Computed values

[DFT-r2SCAN] lithium tungstate(IV): K_0 = 79 GPa
[DFT-r2SCAN] triclinic Mg4Al3Ru(HPO4)4(PO4)4·8H2O [P1]: K_0 = 45 GPa